Compound & Space group & Case & Method & Remark & Result \\
\hline
Ba2 O6 Sn1 Ta1 & Fm-3m, #225 & - & GGA-PBEsol & - & lowest q = 0 optical phonon frequency ν_opt (minus sign if imaginary) -109.1 1/cm \\
As1 Cd1 Sb1 Sr2 & Cmc21, #36 & +1.5% biaxial strain in the (010) plane & PET-OMat-S (machine-learned potential) & - & lowest q = 0 optical phonon frequency ν_opt (minus sign if imaginary) 48.87 1/cm \\
Ag1 Te2 Y1 & R3m, #160 & - & LDA & - & calculated energy gap 0.5 eV \\
Cu5As & Cmmm & - & GGA-PBEsol & - & density of states N(E) averaged over approximately EF ± 0.2 eV 0.316 states/eV per atom; Hill shear modulus 46.13 GPa; Young's modulus (Voigt–Reuss–Hill average) 125.6 GPa; Poisson's ratio (Voigt–Reuss–Hill average) 0.361; longitudinal sound speed in the polycrystalline material 4.860 km s⁻¹; S-wave velocity of the polycrystalline material 2.266 km s⁻¹ \\
Cs6AgAu3I2 & I4mm & - & HSE & doubtful: it includes the strain energy of another functional's geometry & enthalpy of mixing ΔH_mix from the P4/mmm end members Cs3Au2I and Cs3Ag2I 1.761 meV/atom \\
Pt1 S1 Se3 Zr1 & Pm, #6 & on the lattice of TiPtSSe3 & r²SCAN+D3(BJ) & - & average nearest-neighbor distance 2.484 Å; Zr-site bond length averaged over the 6 nearest neighbours 2.633 Å \\
Al1 Ga2 In1 Sb4 & Cm, #8 & - & PET-OMAD-S (machine-learned potential) & - & Debye temperature derived from elastic moduli 230.9 K \\
Au1 Zr4 & I4/mmm, #139 & - & r²SCAN & - & V/N 22 Å³ per atom \\
Ir2 Pt1 & Immm, #71 & on the lattice of Ir2Ni & HSE & - & calculated energy gap 0.0 eV \\
Ba3 O5 Zn2 & Immm, #71 & - & r²SCAN & without LO-TO splitting & highest optical phonon frequency at Γ 493 1/cm \\
Co1 Fe3 Mn2 & P4/mmm, #123 & at 2.5 GPa & GGA-PBEsol & doubtful: the average over energy may be far from the value at the Fermi level itself, and can even change the other way & density of states N(E) averaged over approximately EF ± 0.2 eV 1.219 states/eV per atom \\
Al1 Ga1 Sc1 & Cmcm, #63 & - & r²SCAN & - & λep 0.368; electron mean free path at 300 K 6.621 nm \\
Al3 Rh1 Ti2 & P3m1, #156 & - & PET-OMat-S (machine-learned potential) & - & lowest q = 0 optical phonon frequency ν_opt (minus sign if imaginary) 38.12 1/cm \\
C1 Hf2 In1 Nb1 & P4/mmm, #123 & - & LDA & - & formation energy from the elements -0.4 eV/atom \\
Pb2 Se1 Sn2 Te3 & R3m, #160 & - & r²SCAN+SOC & - & formation energy from the elements -0.4 eV/atom \\
Hg1 Mg1 Se4 Te2 Zn4 & Cm, #8 & - & GGA-PBEsol & - & electron effective mass 0.09 m_0 \\